DFT results

Crystal & Space group & Functional & Magnetic moment [μB/atom] \\
\hline
ZnFe$_{4}$ & No. 69 & r2SCAN & 2.11 \\
RuCoMgSi & No. 216 & r2SCAN & 0.00 \\
SnCoSb & No. 31 & r2SCAN & 0.00 \\
Rb$_{2}$NaO$_{8}$ & No. 12 & r2SCAN & 0.45 \\
NpAsTe & P21/m & r²SCAN+rVV10 & 0.00 \\
IrNi$_{9}$Ge$_{2}$ & No. 123 & r2SCAN & 0.37 \\
NbFeSe$_{3}$ & No. 11 & r²SCAN+rVV10 & 0.00 \\
CuCs$_{3}$Cl$_{5}$ & No. 72 & r²SCAN+rVV10 & 0.11 \\
Ba2Ti2O5 & Imma & r²SCAN+U & 0.22 \\
IrRaK$_{2}$O$_{4}$ & No. 119 & r2SCAN & 0.00 \\
Rh$_{4}$Cu$_{3}$BaO$_{12}$ & No. 204 & r²SCAN+U & 0.35 \\
La$_{10}$Ge$_{3}$Bi$_{3}$ & No. 189 & r2SCAN & 0.30 \\
K2UTiSe4 & P2/m & r²SCAN+rVV10 & 0.50 \\
ZnRh$_{6}$Cr$_{5}$ & No. 71 & r2SCAN & 0.00 \\
K2TcBr6 & Fm-3m & r²SCAN+rVV10 & 0.00 \\
TcFe$_{2}$I$_{8}$ & No. 12 & r²SCAN+U+rVV10 & 0.00 \\